[AM05] CuInNi2 (space group Cmcm, no. 63): calculated bandgap = 0.00 eV